When one He atom in fluorinated silicate glass (SiOF) containing 7 at.% F (Si36F8O68 cell) (most stable location in one simulation box, center-to-nearest-atom distance in undisturbed glass: 3.16 Å, shortest contact: He···O 3.16 Å) is calculated with rev-vdW-DF2 on r2SCAN+rVV10 geometries (remark: not checked against measurements; the glass is a bond-switching model), the ΔE_sol (free gas → dissolved state, negative if exothermic) is -0.06 eV.
When O vacancy in amorphous In–Ga–Zn–O with a cation ratio In:Ga:Zn of 2:1:2 is calculated with HISS + transition-state theory with r2SCAN prefactors (remark: a learned potential made the glass; not checked against measurements), the standard deviation over samples of the activation energy of the defect's diffusivity at charge +2, 100 to 400 °C is 0.10 eV.
We ran transition-state theory on rev-vdW-DF2//r2SCAN+rVV10 on the reaction BuNH2 → C4H10N* + H* (by N-H scission; BuNH2 = butylamine) on clean Mo(110) (1.12 nm² surface unit cell, gas-phase pressure of 10 Pa) (remark: this method missed its lab check on sticking probabilities; with estimated vibrations) and found that its log10 k_fwd (k_fwd in s⁻¹, adsorbed reactant) at 250 °C is 7.3.
When O-site N in alpha-quartz silicon(IV) oxide (P3_221) (net spin moment: 1 μB for charge 0, 0 μB for charge -1) is calculated with HSE06 (remark: from an extrapolated curve; such barriers missed their lab check, and real ones can be far lower), the ΔE_b for hole capture, q = -1 (classical, from potential energy curves along the configuration coordinate) is 1.38 eV.
We ran r2SCAN-D4//ωB97X-D3(BJ) on the gas-phase reaction e + YH → H⁺ + Y + 2e (remark: not checked against measurements; an atom's spin-orbit lowering may be too small) and found that its thermochemical threshold at 0 K is 16.11 eV.
We ran r2SCAN on PBEsol geometries on randomly placed Ru vacancies in RuSi (Pm-3m) (6.1 per 100 lattice sites, or 12% of the Ru sites) and found that its electronic density of states at the Fermi energy, N(E_F) is 0.21 states/(eV atom).
When an O vacancy near the interface of Hf0.5Zr0.5O2/SiO2 on Si(001) (0.1 Å into the amorphous Hf0.5Zr0.5O2 from interface 2, the first interface of SiO2 with Hf0.5Zr0.5O2, total charge 0, reaction: the O vacancy + H2 → 2 H on its cations) is calculated with r2SCAN+rVV10 (remark: one path at one site in one model; not checked against measurements), the IS energy referenced to the separated reactants, neutral site and gas-phase H2 is 1.00 eV, the relative energy of the transition state (zero: separated neutral site and H2 gas molecule) is 1.14 eV and the energy change from the isolated neutral site and gaseous H2 to the final state is -0.65 eV.
We ran r2SCAN on a single interstitial Zn atom in a-CaMgSi2O6 (charge state q = +2, lowest-energy site per supercell, averaged over supercells) (remark: this method missed its lab check; a learned potential made the glass) and found that its d_NN of Zn is 1.92 angstrom.